First-principles data

Formula, System, Method, Remark, Impurity segregation energy with respect to a substitutional lattice site in bulk MoSi2 (negative if bound) [eV]
P substituting for Si at the (114)[1-10] symmetric tilt grain boundary in C11b MoSi2, "substituting on the most open Si site, one solute atom per 0.81 nm²", r2SCAN, not checked against measurements, -0.31
Mo substituting for Si at the coincidence interface of tetragonal MoSi2(110) with O-terminated α-quartz SiO2(0001), "substituting for Si 1.8 Å from the interface plane, one antisite atom per 1.59 nm², matched at 9:7 surface cells, rotated by 19°, SiO2 strained by 4.4% and 4%", r2SCAN, "not checked against measurements; an idealized interface, with no sites tried inside the SiO2; the partner has distorted", -2.67
substitutional Cl on an Mo site at the coincidence interface between tetragonal MoSi2(110) and Ru(0001), "substituting on the most open Mo site, one solute atom per 1.24 nm², matched at 7:19 surface cells, rotated by 4.2°, Ru strained by 1.6% and 1.3%", r2SCAN, "not checked against measurements; an idealized interface, with no sites tried inside the Ru", -3.07